Calculated properties

[DFT (r2SCAN)] Tc3Co(20-21) (space group P6_3/mmc), no spin: surface energy = 3.13 J/m2
[r²SCAN+rVV10] Bi31TcAs16TeS31 (space group Pm) (remark: the magnetic order is undecided): net moment = 0.00 μB/atom
[r²SCAN+rVV10] CuBe2GaTe4 (space group Pmn21), (010) surface: surface energy = 0.47 J/m2
[r²SCAN+rVV10] BaLa3Ga4 (space group Pmmn): volume = 29.3 Å³/atom
[DFT (r2SCAN)] NaSr2Co8Be6Si2 (space group P4/mmm): net moment = 0.00 μB/atom
[DFT (r2SCAN)] NaLa(O2)2 (space group I4_1/amd): net moment = 0.00 μB/atom
[DFT (r2SCAN)] AgAl4O7 (space group C2/m): energy of formation = -2.73 eV/atom
[r²SCAN+U] Ba2CaLaFe4O10 (space group Pmmm): shear modulus = 73 GPa, Young's modulus = 186 GPa
[DFT (r2SCAN)] Bi3CuW3TeO16 (space group P1): bulk modulus = 69 GPa
[DFT-PBEsol] MgNiIrIn(111) (space group F-43m), no spin: surface energy = 1.56 J/m2
[DFT (r2SCAN)] Hf12C8As3 (space group P6_3/mcm): volume = 14.7 Å³/atom
[r²SCAN+rVV10] B4As3S4(0001) (space group P312): surface energy = 0.11 J/m2
[DFT (r2SCAN)] LiCo3GeO8 (space group R-3m): theoretical band gap = 0.00 eV
[hybrid DFT (HSE06)] Ca11Sb12O41 (space group P3m1): theoretical band gap = 0.40 eV
[r²SCAN+rVV10] TiMoTe2S2 (space group R-3m): energy of formation = -0.90 eV/atom
[DFT (r2SCAN)] Cu3Al (space group Pmmn): density = 7.50 g/cm³, energy above competing phases = -2 meV/atom, cohesive energy = 4.02 eV/atom, states at Fermi level = 0.32 per eV per atom